Computed values

compound, symmetry, case, method, remark, ¹¹⁵In hyperfine A-tensor eigenvalue with the smallest absolute value [MHz], ¹¹⁵In A-tensor principal component (middle in magnitude) [MHz], largest-magnitude principal value of the ¹¹⁵In hyperfine tensor [MHz]
bixbyite indium oxide, -, "N_{O}-N_{O} pair, charge +3, spin 1/2, about C1 symmetry, nucleus: In with 5 O at 2.09 to 2.20 Å and 1 N at 2.45 Å, 3.25 Å from the atom with the most spin", HSE06, the isotropic part lacks core polarization, 133, 135, 185
monoclinic InGaZnO4 (IGZO), P2/m, "F_{i}, Ga and Zn ordered in rows, charge 0, spin 1/2, about Cs symmetry, nucleus: In with 6 O at 2.16 to 2.25 Å, 5.15 Å from the atom with the most spin", HSE06, the isotropic part lacks core polarization, -7.69, -7.94, -7.97